Ti3C2Si (space group P63/mmc) was studied in r²SCAN, where its lattice constant a equals 3.071 Å, its lattice constant c equals 17.69 Å, its density equals 4.499 g/cm³ and its mean distance to the nearest neighbour equals 2.208 Å. In experiments on Ti3C2Si (P63/mmc), a = 3.07, c = 17.67 Å and the density is 4.51 g/cm³ (theoretical (fully dense)).
Within GGA-PBEsol, SrCaScReO6 (space group F-43m) is found to have a lattice constant a of 7.933 Å, a density of 6.052 g/cm³ and a mean distance to the nearest neighbour of 2.114 Å.
PtCu3 (space group C2/m) (+4.5% shear strain between [100] and [010]) was studied in GGA-PBEsol, where its density of states within about 0.2 eV of the Fermi level equals 0.361 states/eV per atom, its mean Fermi velocity equals 6.714 10⁵ m/s, its energy relative to the unstrained cell equals 4.550 meV/atom and its shear stress equals 2.665 GPa.
AuNi3 (space group Fm-3m) was studied in GGA-PBE, where its energy of formation equals 0.16 eV/atom.
TaW2Mo (space group P2/m) (+2.25% biaxial strain in the (001) plane) was studied in GGA-PBE, where its density of states within about 0.2 eV of the Fermi level equals 0.409 states/eV per atom and its mean Fermi velocity equals 7.243 10⁵ m/s.
Within PBE0@PBE, GaInO3 (space group Cm) (+1.5% uniaxial strain along [010]) is found to have a calculated band gap of 3.75 eV. Experimentally, unstrained GaInO3 (β-Ga2O3 type, C2/m) has a band gap of 3.3 eV (approximate).
Within GGA-PBE, Al2P3Tl (space group I-4m2) is found to have a mean electron mass of 0.11 m_e.
Within GGA-PBE, Ca4PS8Ta (space group C2/m) is found to have a mean distance from the Ta site to its 6 nearest neighbours of 2.422 Å.
Within WC, CuLaO3 (space group R-3c) is found to have a density of states within about 0.2 eV of the Fermi level of 0.275 states/eV per atom.
Ge2N4Si (space group Cc) (-1% biaxial strain in the (001) plane) was studied in PBE+D3(BJ) (remark: doubtful), where its hole mass (harmonic mean over directions) equals 1.387 m_e.
Within GGA-PBE, CGeSiSn (space group R3m) is found to have a volume of 19.1 Å³/atom.
Within DFT-LDA, CSn2 (space group Imma) is found to have a volume of 19.7 Å³/atom.